At the PET-MAD-S 1.6 (machine-learned potential) level, a substitutional bismuth impurity at the selenium site (BiSe) in pyrite-type palladium diselenide (1 in 16) (remark: doubtful: it includes the strain energy of another functional's geometry) shows a substitution energy E_sub of -0.13 eV.

At the PBEsol level, a substitutional gold impurity at the cobalt site (AuCo) in Co2Nb in No. 227 (1 in 16) shows a substitution energy E_sub of 1.02 eV.

According to r2SCAN, Cd substituting for Al (6-fold site) in InGaAl2Sb4 in P222 (1 in 8) has a substitution energy E_sub of -0.34 eV.

According to PET-OMAD-S (machine-learned potential), a substitutional arsenic impurity at the sulfur site (AsS) (site 1 of 6) in CdS6Zn5 in No. 156 (1 in 18) has a substitution energy E_sub of 2.19 eV.

At the vdW-DF2 level, a substitutional arsenic impurity at the silicon site (AsSi) in C3Si in No. 156 (1 in 9) (remark: doubtful: it includes the strain energy of another functional's geometry) shows a substitution energy E_sub of 4.98 eV.

According to r2SCAN, a substitutional niobium impurity at the tantalum site (NbTa) in ReTa in No. 65 (1 in 16) has a substitution energy E_sub of 0.08 eV.

At the PET-MAD-S 1.6+D3(BJ) (machine-learned potential) level, a substitutional tellurium impurity at the sulfur site (TeS) in HfSSe in No. 11 (1 in 8) shows a substitution energy E_sub of 1.37 eV.

At the PBE level, a substitutional rubidium impurity at the barium site (RbBa) in rhombohedral barium titanate in No. 160 (under -1% of biaxial strain in the (0001) plane, 1 in 7) shows a substitution energy E_sub of 4.53 eV.